1. Zr2S3OI4 [P1]: HSE06+D3 energy of mixing ΔE_mix (reference states: ZrS₂I₂ and ZrO₂I₂, both in space group P-1) -30.45 meV atom⁻¹
2. Co₅PdNi₆ [Cmmm]: HSE06 DOS within ~0.4 eV of E_F 0.299 states/eV per atom, spin polarisation of the electronic states near the Fermi level -34.23 %, maximum local spin moment 2.232 μ_B